Computed values

compound, symmetry, functional, remark, energy of formation [eV/atom]
rhombohedral Cd2Se4TeZn3, R3m, vdW-DF-cx, doubtful: it includes the strain energy of another functional's geometry, -0.51
tetragonal Al4CuIr2Pt, P4mm, PET-OMat-S (machine-learned potential), -, -0.76